First-principles data

compound	case	functional	remark	result
H-terminated Si(110)	reaction GeH3SiH3(g) + H* → GeH3* + SiH4(g) (exchange with a surface group; the molecule's Ge atom gives one of its own H atoms to the leaving group, and takes the surface's) at a surface Si atom, slab area 1.25 nm² per cell	r2SCAN+rVV10	-	vibrational zero-point contribution to the adsorption energy ΔE_ads in the pre-reaction complex 0.01 eV; ΔZPE (separated reactants → separated products) -0.02 eV
β-Si3N4(0001) surface with 6.0 NH2 and 6.0 NH groups per nm²	etch step (*N)2(*NH)Si(NH2) + HBr(g) → (*N)2(*NH)SiBr + NH3(g) (HBr replacing NH2), 1.50 nm^2 surface supercell	r2SCAN+rVV10	a proton is already shared or passed in the adsorbed state	ZPE contribution to the adsorption energy of the unreacted adsorbed state 0.17 eV